Computed values

Calculations on B1 ErAs(100) on top of cubic CaS(100) with r2SCAN+rVV10 with HSE06 band edges (remark: this method failed a lab check: a barrier's change between two metals on one substrate; 4f levels left out) yield an electron Schottky barrier of 0.926 eV and a hole Schottky barrier of 2.47 eV.

Calculations on Cu in contact with ZnTe(001) with r2SCAN with HSE06 band edges (remark: this method failed a lab check: a barrier's change between two contacts on one III–V crystal; this method failed a lab check: a barrier's change between two nitrides or other such compounds on Si or Ge) yield an electron Schottky barrier of 1.02 eV and a hole Schottky barrier of 0.934 eV.

Calculations on body-centered cubic V(110) on top of hexagonal AlN(11-20), lattice match 2 with r2SCAN+rVV10 with HSE06 band edges (remark: this method failed a lab check: a barrier's change between two metals on one substrate) yield an electron Schottky barrier of 2.18 eV and a hole Schottky barrier of 3.47 eV.

Calculations on hexagonal Nb₄AlC₃(0001) on top of cubic ZnS(110) with r2SCAN+rVV10 with HSE06 band edges (remark: this method failed a lab check: a barrier's change between two metals on one substrate) yield an electron Schottky barrier of 0.851 eV and a hole Schottky barrier of 2.55 eV.

Calculations on face-centered cubic Au(111) on top of B3 BeTe(111)A, lattice match 4 with r2SCAN+rVV10 with HSE06 band edges (remark: this method failed a lab check: a barrier's change between two metals on one substrate) yield an electron Schottky barrier of 1.83 eV and a hole Schottky barrier of 0.558 eV.

With r2SCAN+rVV10 with HSE06 band edges, we obtain for cubic ScSe(100) on top of cubic LiCl(100), lattice match 2 (remark: this method failed a lab check: a barrier's change between two metals on one substrate) an electron Schottky barrier of 2.07 eV and a hole Schottky barrier of 5.82 eV.

With r2SCAN+rVV10 with HSE06 band edges, we obtain for D019 Ti₃Al(10-10) on top of cubic CuI(100), lattice match 2 (remark: this method failed a lab check: a barrier's change between two metals on one substrate) an electron Schottky barrier of 0.994 eV and a hole Schottky barrier of 1.56 eV.

Calculations on bcc Cs(111) on top of rhombohedral B(10-11) with r2SCAN+rVV10 with HSE06 band edges (remark: this method failed a lab check: a barrier's change between two metals on one substrate) yield an electron Schottky barrier of 1.72 eV and a hole Schottky barrier of 0.334 eV.